[HSE06 hybrid DFT] GdAg12Cd12Ga11Te36 (Cm, #8): calculated band gap = 0.86 eV
[r2SCAN meta-GGA] Nb3Cd(001) surface (P4/nmm, #129): work function = 4.01 eV
[RPBE] Pd7PtIn2Al2(001) surface (Pm, #6): adsorption energy of O by RPBE = 1.69 eV, adsorption energy of CO by RPBE = -0.81 eV, adsorption energy of O less that of CO by RPBE = 2.50 eV
[r2SCAN+rVV10] Ag11Cd6HfSn5MoTe12Se12 (P1, #1): shear modulus = 9 GPa, Young's modulus = 24 GPa
[r2SCAN meta-GGA] Pt4Cu(231) surface (I4/m, #87): surface energy = 1.85 J/m2
[r2SCAN meta-GGA] Hf2ZrNbWC5 (P6_3mc, #186): density = 11.06 g/cm³, energy above competing phases = 28 meV/atom, cohesive energy = 7.87 eV/atom, states at Fermi level = 0.23 per eV per atom
[r2SCAN meta-GGA] NbMo6S8 (P-1, #2): bulk modulus = 66 GPa
[r2SCAN meta-GGA] ScFe2Ge (I4/mmm, #139): formation energy = -0.09 eV/atom
[r2SCAN+D4] La6GaTe5 (P-3m1, #164) (remark: the magnetic order is undecided): net magnetic moment = 0.00 μB/atom
[r2SCAN meta-GGA] Ti6TaV7S26 (P-3): largest atomic moment = 1.82 μB, magnetisation = 0.00 T, lead of parallel spins over the best other order = -4 meV per magnetic atom
[r2SCAN meta-GGA] CsRbTeCl2F4 (P-1, #2): hole self-trapping energy = 1.21 eV, depth of the self-trapped hole's level = 3.06 eV
[r2SCAN meta-GGA] TiPt6Zn (P4/mmm, #123): formation energy = -0.70 eV/atom
[r2SCAN+rVV10] TiSiS (P4/nmm, #129): formation energy = -1.11 eV/atom
[SCAN] Bi2Rh2O7 (Fd-3m, #227) (remark: the magnetic order is undecided): largest atomic moment = 0.08 μB, magnetisation = 0.04 T, size of the spin polarisation at Fermi level = 12 %, lead of parallel spins over the best other order = 2 meV per magnetic atom
[r2SCAN meta-GGA] Ga2W6N9 (P-62m, #189): shear modulus = 88 GPa, Young's modulus = 227 GPa
[r2SCAN+rVV10] Li2TlCa4InO8 (P2, #3): formation energy = -2.45 eV/atom